Simulation summary

WReAl₂ (space group P4mm, tetragonal) was studied in r2SCAN, where its shear modulus equals 155.9 GPa and its Young's modulus equals 378 GPa.
Within r2SCAN, TlScO₂ (space group Pmmn, orthorhombic) is found to have an energy of formation of -2.62 eV per atom.
Co₆AlB₆ (space group Cmmm, orthorhombic) was studied in r2SCAN, where its net moment equals 0.00 μB per atom.
Within PBE, Na₂GeTeO₆ (space group P3̄1c, trigonal) is found to have an energy of formation of -1.50 eV per atom.